Simulation summary

Within detailed balance with unit sticking on optB88-vdW//rev-vdW-DF2, NO(ads) on Ti$_{5}$Si$_{3}$(0001) with Si/Ti termination (remark: the same calculation in rev-vdW-DF2 missed its lab check on binding energies; the program warned about an electronic state) is found to have a log10(k$_{d}$/s⁻¹) for desorption at 200 °C of -32.4, a log10(k$_{d}$/s⁻¹) for desorption at 300 °C of -23.8 and a log10(k$_{d}$/s⁻¹) for desorption at 400 °C of -17.8. Within detailed balance with unit sticking on r2SCAN+rVV10//rev-vdW-DF2, HI adsorbed on Al-terminated NiAl(100) (remark: the same calculation in rev-vdW-DF2 missed its lab check on binding energies; some starts fell apart, so it may be short-lived) is found to have a log10(k$_{d}$/s⁻¹) for desorption at 200 °C of 11.4, a log10(k$_{d}$/s⁻¹) for desorption at 300 °C of 11.8 and a log10(k$_{d}$/s⁻¹) for desorption at 400 °C of 12.1. Within detailed balance with unit sticking on r2SCAN+rVV10//rev-vdW-DF2, AlCl adsorbed on Al/Cu-terminated θ-CuAl2(101) (remark: the same calculation in rev-vdW-DF2 missed its lab check on binding energies) is found to have a log10(k$_{d}$/s⁻¹) for desorption at 200 °C of -9.2, a log10(k$_{d}$/s⁻¹) for desorption at 300 °C of -4.9 and a log10(k$_{d}$/s⁻¹) for desorption at 400 °C of -1.9. Ru(CO)5 adsorbed on Al/Ru-terminated RuAl(110) was studied in detailed balance with unit sticking on r2SCAN+rVV10//rev-vdW-DF2 (remark: the same calculation in rev-vdW-DF2 missed its lab check on binding energies; a pose with a barely broken bond is lower; some starts fell apart, so it may be short-lived; the slab's lower magnetic state isn't used), where its log10(k$_{d}$/s⁻¹) for desorption at 200 °C equals -32.6, its log10(k$_{d}$/s⁻¹) for desorption at 300 °C equals -23.5 and its log10(k$_{d}$/s⁻¹) for desorption at 400 °C equals -17.2. SiCl$_{3}$CH$_{3}$ adsorbed on the Co(0001) surface was studied in detailed balance with unit sticking on optB88-vdW//rev-vdW-DF2 (remark: the same calculation in rev-vdW-DF2 missed its lab check on binding energies), where its log10(k$_{d}$/s⁻¹) for desorption at 200 °C equals 10.3, its log10(k$_{d}$/s⁻¹) for desorption at 300 °C equals 11.2 and its log10(k$_{d}$/s⁻¹) for desorption at 400 °C equals 11.8. Within detailed balance with unit sticking on RPBE//rev-vdW-DF2, ZrI$_{4}$ adsorbed on Al-terminated D023-ZrAl$_{3}$(110) (remark: the same calculation in rev-vdW-DF2 missed its lab check on binding energies) is found to have a log10(k$_{d}$/s⁻¹) for desorption at 200 °C of 5.2, a log10(k$_{d}$/s⁻¹) for desorption at 300 °C of 7.3 and a log10(k$_{d}$/s⁻¹) for desorption at 400 °C of 8.8. Within detailed balance with unit sticking on r2SCAN+rVV10//rev-vdW-DF2, Al(CH3CH(CH2)CH3)2(EtCp) adsorbed on Al-terminated Ni2Al3(10-11) (remark: the same calculation in rev-vdW-DF2 missed its lab check on binding energies; an adsorbate's ring lies on the surface, and has nearly left its metal) is found to have a log10(k$_{d}$/s⁻¹) for desorption at 200 °C of -4.0, a log10(k$_{d}$/s⁻¹) for desorption at 300 °C of 0.2 and a log10(k$_{d}$/s⁻¹) for desorption at 400 °C of 3.1. Co(iPr-dad)2 adsorbed on Co/Si-terminated CoSi2(110) (iPr-dad: 1,4-diisopropyl-1,4-diazabutadiene) was studied in detailed balance with unit sticking on optB88-vdW//rev-vdW-DF2 (remark: the same calculation in rev-vdW-DF2 missed its lab check on binding energies), where its log10(k$_{d}$/s⁻¹) for desorption at 200 °C equals 1.6, its log10(k$_{d}$/s⁻¹) for desorption at 300 °C equals 4.9 and its log10(k$_{d}$/s⁻¹) for desorption at 400 °C equals 7.1. Within detailed balance with unit sticking on optB88-vdW//rev-vdW-DF2, SiH3Br adsorbed on Si-terminated HfSi(210) (axes b < c < a) (remark: the same calculation in rev-vdW-DF2 missed its lab check on binding energies; some starts fell apart, so it may be short-lived) is found to have a log10(k$_{d}$/s⁻¹) for desorption at 200 °C of -0.8, a log10(k$_{d}$/s⁻¹) for desorption at 300 °C of 2.2 and a log10(k$_{d}$/s⁻¹) for desorption at 400 °C of 4.3. Within detailed balance with unit sticking on RPBE//rev-vdW-DF2, Al(CH$_{3}$)$_{3}$ adsorbed on the Pt(111) surface (remark: the same calculation in rev-vdW-DF2 missed its lab check on binding energies; a bond is so stretched that an adsorbate may be little more than its pieces) is found to have a log10(k$_{d}$/s⁻¹) for desorption at 200 °C of 5.5, a log10(k$_{d}$/s⁻¹) for desorption at 300 °C of 7.7 and a log10(k$_{d}$/s⁻¹) for desorption at 400 °C of 9.3. Within detailed balance with unit sticking on rev-vdW-DF2, CH$_{3}$OH adsorbed on Si-terminated ZrSi$_{2}$(021) (c < a < b) (remark: this method missed its lab check on binding energies) is found to have a log10(k$_{d}$/s⁻¹) for desorption at 200 °C of 8.9, a log10(k$_{d}$/s⁻¹) for desorption at 300 °C of 10.1 and a log10(k$_{d}$/s⁻¹) for desorption at 400 °C of 10.9. Within detailed balance with unit sticking on rev-vdW-DF2, BF$_{3}$ adsorbed on the Rh(100) surface (remark: this method missed its lab check on binding energies) is found to have a log10(k$_{d}$/s⁻¹) for desorption at 200 °C of 12.8, a log10(k$_{d}$/s⁻¹) for desorption at 300 °C of 13.0 and a log10(k$_{d}$/s⁻¹) for desorption at 400 °C of 13.1. Si$_{2}$Cl$_{6}$ on (010)-oriented ScSi with a mixed Sc/Si terminating layer (crystal axes chosen so that c < a < b) was studied in detailed balance with unit sticking on optB88-vdW//rev-vdW-DF2 (remark: the same calculation in rev-vdW-DF2 missed its lab check on binding energies; some starts fell apart, so it may be short-lived), where its log10(k$_{d}$/s⁻¹) for desorption at 200 °C equals -25.4, its log10(k$_{d}$/s⁻¹) for desorption at 300 °C equals -18.1 and its log10(k$_{d}$/s⁻¹) for desorption at 400 °C equals -13.0. N$_{2}$ adsorbed on the Ir(100) surface was studied in detailed balance with unit sticking on rev-vdW-DF2 (remark: this method missed its lab check on binding energies), where its log10(k$_{d}$/s⁻¹) for desorption at 200 °C equals 8.4, its log10(k$_{d}$/s⁻¹) for desorption at 300 °C equals 9.6 and its log10(k$_{d}$/s⁻¹) for desorption at 400 °C equals 10.4. CF$_{2}$C(OH)CHC(CF$_{3}$)OH* on Al/Cu-terminated η2-CuAl(001), Miller indices in the b < c < a setting was studied in detailed balance with unit sticking on optB88-vdW//rev-vdW-DF2 (remark: the same calculation in rev-vdW-DF2 missed its lab check on binding energies), where its log10(k$_{d}$/s⁻¹) for desorption at 200 °C equals -7.7, its log10(k$_{d}$/s⁻¹) for desorption at 300 °C equals -2.9 and its log10(k$_{d}$/s⁻¹) for desorption at 400 °C equals 0.5. Within detailed balance with unit sticking on RPBE//rev-vdW-DF2, Ta(CH$_{3}$O)$_{5}$ adsorbed on the N-terminated (10$\bar{1}$1) surface of ε-TaN (remark: the same calculation in rev-vdW-DF2 missed its lab check on binding energies; some starts fell apart, so it may be short-lived) is found to have a log10(k$_{d}$/s⁻¹) for desorption at 200 °C of 1.2, a log10(k$_{d}$/s⁻¹) for desorption at 300 °C of 4.9 and a log10(k$_{d}$/s⁻¹) for desorption at 400 °C of 7.4.